Calculated properties

Crystal, Space group, Case, Theory, Remark, Result, measured
Ba2FePbO6, "Fm-3m, cubic", -, LDA, not the ground state, net spin moment 0.35 μB/atom, -
Ge5Se7, "C2/m, monoclinic", fixed Sn5Se7 cell, HLE17, "doubtful: the average over energy may be far from the value at the Fermi level itself, and can even change the other way", electronic density of states near the Fermi level (within about 0.4 eV) 0.330 states/eV per atom, -
TiCo6Si5, "Cmmm, orthorhombic", at 6 GPa, HSE06, -, net spin moment 0.50 μB/atom, -
CoPt2Ni5, "I4/mmm, tetragonal", -, EAM (force field), -, volume per atom 11.7 Å³ per atom, -
ordered Sn0.75Si0.25O2, "I-42m, tetragonal", fixed Zr3SiO8 cell, vdW-DF2, doubtful, hole eff. mass (directional harmonic avg.) 3.124 mₑ, -
Fe5Ge7, "I4mm, tetragonal", -, PBEsol, -, net spin moment 0.42 μB/atom, -
Lu2ScInN, "P4/mmm, tetragonal", -, PBEsol, -, elastic constant C33 212.4 GPa; elastic constant C44 82.12 GPa; Poisson's ratio (Hill) 0.197; v_L (polycrystal) 4.855 km/s; transverse sound velocity v_t of the polycrystalline aggregate 2.982 km/s; Debye temperature Θ_D from the average sound velocity 367.4 K, -
Mo3Rh2Ni, "P-6m2, hexagonal", -, PBEsol, -, electronic density of states near the Fermi level (within about 0.2 eV) 0.953 states/eV per atom; Hill shear modulus 90.70 GPa; E_VRH 245.1 GPa; elastic constant C11 371.8 GPa; elastic constant C12 267.4 GPa; elastic constant C13 177.5 GPa, -
CuAu2Sn4, "R-3m, rhombohedral", -, LDA, -, electronic density of states near the Fermi level (within about 0.2 eV) 0.405 states/eV per atom, -
W3ReMn8, "P3m1, trigonal", -, MACE-MPA-0 (machine-learned potential), -, wavenumber of the lowest-lying optical phonon at the Brillouin zone centre (negative if imaginary) 61.48 cm-1, -
Fe5PtPdNi, "Immm, orthorhombic", -, GAM, doubtful: it includes the strain energy of another functional's geometry, relative energy E_rel (reference: Amm2 ordering) 0.093 meV per atom, -
ScHf3C2Te2, P-6m2, -, LDA, doubtful: it includes the strain energy of another functional's geometry, relative energy E_rel (reference: P3m1 ordering) -0.605 meV per atom, -
NaAl2S3I, Cm, -, TASK, doubtful, hole eff. mass (directional harmonic avg.) 0.802 mₑ, -
In2Al4Sb3As3, P3m1, -, LDA, -, ΔH_f -0.19 eV/atom, -
CsCl-type PbTe, -, at 1.5 GPa, PBEsol, -, calculated energy band gap 0.00 eV, "PbTe (phase not stated) at ambient pressure: band gap = 0.3 eV (300 K, direct, at L point)"
CrIn2Se2S2, Imma, spins ferromagnetic, LDA, -, calculated energy band gap 0.00 eV, -
Co6PdNi, "Pmm2, orthorhombic", -, r2SCAN, -, volume per atom 11.3 Å³ per atom, -
Ti4PtNiAl6, "Imm2, orthorhombic", -, PBEsol, -, volume per atom 14.9 Å³ per atom, -
ordered Cd0.75Mg0.25O, "Cmmm, orthorhombic", -, r2SCAN, -, "mass density 7.182 g/cc; mean NN distance 2.250 angstrom; unit cell dimension a 6.544 angstrom; cell length b 9.242 angstrom; lattice parameter c 3.254 angstrom; ⟨d_NN⟩ (Mg site, 6-fold coordination) 2.207 angstrom", -
NbSi, "F-43m, cubic", -, rSCAN, doubtful: it includes the strain energy of another functional's geometry, ΔE (vs. Cmmm phase) 1204 meV per atom, -
Y4CNS2, "P2/m, monoclinic", -, PET-MAD-S 1.6 (machine-learned potential), -, volume per atom 18.4 Å³ per atom, -
SrCu2Se4, I41/a, +1.2% biaxial strain in the (001) plane, r2SCAN, -, volume per atom 24.8 Å³ per atom, -
Bi2Sb4O8BrCl, I4/mmm, on the lattice of In2Sb4O8BrCl, rSCAN, -, hole eff. mass (directional harmonic avg.) 0.623 mₑ, -
Ir7Sb, "Fm-3m, cubic", -, GFN1-xTB (tight binding), -, volume per atom 14.2 Å³ per atom, -
CoCu2, "P-3m1, trigonal", "biaxial ε_∥ = +1.5%, (0001) plane", MEAM (force field), -, E_strain 4.424 meV per atom; mean in-plane stress (negative in compression) 3.905 GPa, -
Pb3GeSn2, "P3m1, trigonal", -, MACE-MPA-0 (machine-learned potential), -, ΔH_f 0.20 eV/atom, -
W4TeS7, R3m, -, GFN1-xTB (tight binding), doubtful: it relaxed to a cell whose proportions differ from the given one's by over 8%, conduction-band effective mass 0.89 mₑ, -
TiAl3-type VPt3, -, -, OFR2, -, electronic density of states near the Fermi level (within about 0.2 eV) 0.845 states/eV per atom; ⟨v_F⟩ 3.520 10⁵ m/s; degree of spin polarisation around E_F 37.64 %; maximum local spin moment 1.006 Bohr magnetons, "VPt3 (phase not stated): ordered moment = 1 μB (for V, 1.7 K, atomically ordered)"
Zr3Pt2Si4, "C2/m, monoclinic", "biaxial ε_∥ = +1.5%, (010) plane", BLYP, -, calculated energy band gap 0.00 eV, -
Li2LaYS4, I-4m2, -, r2SCAN, -, ΔH_f -2.11 eV/atom, -
In2Al4N3As3, Cm, on the lattice of Ga2Al4N3As3, PBEsol, -, calculated energy band gap 0.00 eV, -
MgZrPd2, "Cmmm, orthorhombic", "biaxial ε_∥ = +1.5%, (100) plane", LDA, -, electronic density of states near the Fermi level (within about 0.2 eV) 0.668 states/eV per atom, -